We ran r²SCAN on the (100) surface of BaAg2GaGe in P4/nmm (4.5 Å film) and found that its specific surface energy is 0.7 J/m². When tetragonal MnAuAg(1 0 0) in I4mm, No. 107 (6.6 Å film) is calculated with HSEsol (remark: doubtful: it includes the strain energy of another functional's geometry), the specific surface energy is 1.4 J/m². We ran GGA-PBEsol on monoclinic Fe4ZnGa(1 1 0) in C2/m, No. 12 (7.0 Å film) and found that its specific surface energy is 1.6 J/m². When tetragonal TaRu5Si4(1 0 1) in P4/mmm, No. 123 (11.4 Å film) is calculated with MACE-MPA-0 (machine-learned potential), the specific surface energy is 2.5 J/m². When monoclinic KHgSe(0 0 1) in C2/m, No. 12 (21.7 Å film) is calculated with r²SCAN, the specific surface energy is 0.2 J/m². When orthorhombic Pb3TeO4I2(0 1 0) in Amm2, No. 38 (8.6 Å film) is calculated with r2SCAN+rVV10, the specific surface energy is 0.7 J/m². We ran GGA-PBEsol on the (11-20) facet of rhombohedral Ru (ruthenium) in R-3m, No. 166 (4.0 Å film) and found that its specific surface energy is 3.5 J/m². We ran r²SCAN on tetragonal Ba4Mg3Ag(1 1 0) in P4/mmm, No. 123 (8.9 Å film) and found that its specific surface energy is 0.5 J/m². We ran MS-PBEl on trigonal Nb2Ru(11-20) in P-3m1, No. 164 (6.7 Å film) (remark: doubtful: it includes the strain energy of another functional's geometry) and found that its specific surface energy is 2.6 J/m². When the (11-20) surface of ScZrPSe in R3m (3.7 Å film) is calculated with r²SCAN, the specific surface energy is 1.2 J/m². We ran EAM (force field) on the (010) surface of Pd3Au4 in Immm (7.9 Å film) and found that its specific surface energy is 1.3 J/m². We ran HSE on the (10-11) surface of Na2ThAs2 in P-3m1 (17.2 Å film) and found that its specific surface energy is 1.4 J/m². When the (100) surface of CsNaPtAs2 in Cmcm (10.2 Å film) is calculated with PET-OMat-S+D3(BJ) (machine-learned potential), the specific surface energy is 0.6 J/m². When orthorhombic BaHOBr(0 1 0) in Pnma, No. 62 (10.8 Å film) is calculated with r2SCAN+rVV10, the specific surface energy is 0.5 J/m². We ran PET-MAD-S 1.6 (machine-learned potential) on orthorhombic Sr2LaF8(0 0 1) in Immm, No. 71 (18.2 Å film) and found that its specific surface energy is 0.8 J/m². When tetragonal MgMnGe(1 0 0) in P4/nmm, No. 129 (7.7 Å film) is calculated with r²SCAN (remark: doubtful: it includes the strain energy of another functional's geometry), the specific surface energy is 1.3 J/m².